Simulation summary

* Sc4PdAl3 (space group P4/mmm): DFT (r2SCAN) states at the Fermi level per eV per atom of its element (Sc 3d) 0.48, states at the Fermi level per eV per atom of its element (Pd 4d) 0.17, states at the Fermi level per eV per atom of its element (Al 3p) 0.15
* Y11Mg9Ag4 (space group Cmmm): DFT (r2SCAN) states at the Fermi level per eV per atom of its element (Y 4d) 1.34, states at the Fermi level per eV per atom of its element (Ag 4d) 0.040
* Y2FeRu3 (space group R-3m): DFT (r2SCAN) states at the Fermi level per eV per atom of its element (Y 4d) 0.34, states at the Fermi level per eV per atom of its element (Fe 3d) 0.63, states at the Fermi level per eV per atom of its element (Ru 4d) 0.92
* Zr2Ti2GeSi (space group P4mm): DFT (r2SCAN) states at the Fermi level per eV per atom of its element (Zr 4d) 0.64, states at the Fermi level per eV per atom of its element (Ti 3d) 0.86, states at the Fermi level per eV per atom of its element (Ge 4s) 0.004, states at the Fermi level per eV per atom of its element (Ge 4p) 0.086, states at the Fermi level per eV per atom of its element (Si 3p) 0.078
* In₄Ca₂Sr₂Ba₃ (space group P3̄m1, trigonal): DFT (r2SCAN) states at the Fermi level per eV per atom of its element (Ba 5d) 0.31, states at the Fermi level per eV per atom of its element (Sr 4d) 0.30, states at the Fermi level per eV per atom of its element (Ca 3d) 0.19, states at the Fermi level per eV per atom of its element (In 5s) 0.023, states at the Fermi level per eV per atom of its element (In 5p) 0.50
* La4ON2 (space group R-3m): r²SCAN+rVV10 states at the Fermi level per eV per atom of its element (La 5d) 0.45, states at the Fermi level per eV per atom of its element (La 4f) 0.061, states at the Fermi level per eV per atom of its element (O 2p) 0.023, states at the Fermi level per eV per atom of its element (N 2p) 0.075
* CuRh₂Fe (space group Fm3̄m, cubic): DFT (r2SCAN) states at the Fermi level per eV per atom of its element (Fe 3d) 0.26, states at the Fermi level per eV per atom of its element (Rh 4d) 0.94, states at the Fermi level per eV per atom of its element (Cu 3d) 0.47
* ZnPt₄Sr₂As₃ (space group P4̄m2, tetragonal): DFT (r2SCAN) states at the Fermi level per eV per atom of its element (Sr 4d) 0.34, states at the Fermi level per eV per atom of its element (Pt 5d) 0.39, states at the Fermi level per eV per atom of its element (Zn 3d) 0.008, states at the Fermi level per eV per atom of its element (As 4s) 0.061, states at the Fermi level per eV per atom of its element (As 4p) 0.43
* Cr₂RbF₁₂ (space group P1, triclinic): r²SCAN+U+rVV10 states at the Fermi level per eV per atom of its element (Cr 3d) 1.88, states at the Fermi level per eV per atom of its element (F 2p) 0.27
* Pd₂LaSi₂ (space group I4/mmm, tetragonal): DFT (r2SCAN) states at the Fermi level per eV per atom of its element (La 5d) 0.61, states at the Fermi level per eV per atom of its element (La 4f) 0.069, states at the Fermi level per eV per atom of its element (Pd 4d) 0.32, states at the Fermi level per eV per atom of its element (Si 3p) 0.35
* AlCuCa (space group Pbcm, orthorhombic): DFT (r2SCAN) states at the Fermi level per eV per atom of its element (Ca 3d) 0.49, states at the Fermi level per eV per atom of its element (Cu 3d) 0.074, states at the Fermi level per eV per atom of its element (Al 3p) 0.44
* Ga₂ZnCu₆ (space group C2/m, monoclinic): DFT (r2SCAN) states at the Fermi level per eV per atom of its element (Cu 3d) 0.082, states at the Fermi level per eV per atom of its element (Zn 3d) 0.008, states at the Fermi level per eV per atom of its element (Ga 4s) 0.077, states at the Fermi level per eV per atom of its element (Ga 4p) 0.37
* Al₁₀Fe₂Ca (space group Cmcm, orthorhombic): DFT (r2SCAN) states at the Fermi level per eV per atom of its element (Ca 3d) 0.13, states at the Fermi level per eV per atom of its element (Fe 3d) 0.48, states at the Fermi level per eV per atom of its element (Al 3p) 0.10
* CrMoP₂ (space group Imm2, orthorhombic): DFT (r2SCAN) states at the Fermi level per eV per atom of its element (Mo 4d) 0.71, states at the Fermi level per eV per atom of its element (Cr 3d) 0.58, states at the Fermi level per eV per atom of its element (P 3p) 0.083
* PdSr₃Ba (space group Pm3̄m, cubic): DFT (r2SCAN) states at the Fermi level per eV per atom of its element (Ba 5d) 0.77, states at the Fermi level per eV per atom of its element (Sr 4d) 0.47, states at the Fermi level per eV per atom of its element (Pd 4d) 0.040
* CrPrGe₃ (space group P6₃/mmc, hexagonal): DFT (r2SCAN) states at the Fermi level per eV per atom of its element (Pr 5d) 0.22, states at the Fermi level per eV per atom of its element (Cr 3d) 0.44, states at the Fermi level per eV per atom of its element (Ge 4s) 0.032, states at the Fermi level per eV per atom of its element (Ge 4p) 0.13
* AuSb₂Se (space group Pmmm, orthorhombic): DFT (r2SCAN) states at the Fermi level per eV per atom of its element (Au 5d) 0.11, states at the Fermi level per eV per atom of its element (Sb 5s) 0.028, states at the Fermi level per eV per atom of its element (Sb 5p) 0.53, states at the Fermi level per eV per atom of its element (Se 4p) 0.16
* SrScZn17 (space group R3m): DFT (r2SCAN) states at the Fermi level per eV per atom of its element (Sr 4d) 0.71, states at the Fermi level per eV per atom of its element (Sc 3d) 0.86, states at the Fermi level per eV per atom of its element (Zn 3d) 0.006
* NiYGe (space group Imm2, orthorhombic): DFT (r2SCAN) states at the Fermi level per eV per atom of its element (Y 4d) 0.39, states at the Fermi level per eV per atom of its element (Ni 3d) 0.46, states at the Fermi level per eV per atom of its element (Ge 4s) 0.014, states at the Fermi level per eV per atom of its element (Ge 4p) 0.31
* BaNaAs₂ (space group Pnma, orthorhombic): r²SCAN+rVV10 states at the Fermi level per eV per atom of its element (Ba 5d) 0.13, states at the Fermi level per eV per atom of its element (As 4s) 0.028, states at the Fermi level per eV per atom of its element (As 4p) 0.34
* SrTaGe3 (space group P63/mmc): DFT (r2SCAN) states at the Fermi level per eV per atom of its element (Sr 4d) 0.096, states at the Fermi level per eV per atom of its element (Ta 5d) 0.52, states at the Fermi level per eV per atom of its element (Ge 4s) 0.022, states at the Fermi level per eV per atom of its element (Ge 4p) 0.16
* Y2ScRu2 (space group Immm): DFT (r2SCAN) states at the Fermi level per eV per atom of its element (Y 4d) 0.48, states at the Fermi level per eV per atom of its element (Sc 3d) 0.39, states at the Fermi level per eV per atom of its element (Ru 4d) 0.69
* LaYPdPt (space group Amm2): DFT (r2SCAN) states at the Fermi level per eV per atom of its element (La 5d) 0.79, states at the Fermi level per eV per atom of its element (La 4f) 0.087, states at the Fermi level per eV per atom of its element (Y 4d) 0.78, states at the Fermi level per eV per atom of its element (Pd 4d) 0.085, states at the Fermi level per eV per atom of its element (Pt 5d) 0.13
* half-Heusler BiPtY: r²SCAN+rVV10 states at the Fermi level per eV per atom of its element (Y 4d) 0.021, states at the Fermi level per eV per atom of its element (Pt 5d) 0.001, states at the Fermi level per eV per atom of its element (Bi 6s) 0.00, states at the Fermi level per eV per atom of its element (Bi 6p) 0.006